Calculated properties

dolomite-type SrSn(BO3)2 [R-3] by Boltzmann equation in r²SCAN → Wigner coherence term as a fraction of the total lattice thermal conductivity at 300 K (r2SCAN, Boltzmann transport) 3.05 %, lattice thermal conductivity anisotropy ratio κ_max/κ_min at 300 K (BTE, r2SCAN) 1.56, r2SCAN BTE phonon thermal conductivity κ_ph in the direction of poorest heat conduction at 300 K 5.59 W/mK, mean relative phonon linewidth at 300 K (r2SCAN) 1.4 %, BTE-calculated mean phonon thermal conductivity κ_ph at 300 K using the r²SCAN functional 7.67 W/mK
SrB2O4 [#60] by Boltzmann equation in r²SCAN+rVV10 → Wigner coherence term as a fraction of the total lattice thermal conductivity at 300 K (r2SCAN, Boltzmann transport) 7.00 %, lattice thermal conductivity anisotropy ratio κ_max/κ_min at 300 K (BTE, r2SCAN) 4.65, r2SCAN BTE phonon thermal conductivity κ_ph in the direction of poorest heat conduction at 300 K 2.09 W/mK, r2SCAN BTE mode-averaged phonon linewidth normalized by frequency at 300 K 4.30 %, isotropically averaged lattice contribution to the thermal conductivity at 300 K (vdW-corrected r2SCAN) 5 W/mK